With PBE+D3(BJ), we obtain for a two-dimensional (2D) nanosheet of NbW2S6 (Cm) (2L) an average nearest-neighbour interatomic distance of 2.412 angstrom, a thickness t measured between outermost atomic centres of 9.086 angstrom and an average spacing between adjacent layers of 5.923 angstrom.

With RPBE, we obtain for a (0001) slab of Cu2ZrP2 (P-3m1) (t_film = 18.2 Å) an average DOS within approximately ±0.2 eV of the Fermi level of 0.161 states/eV per atom.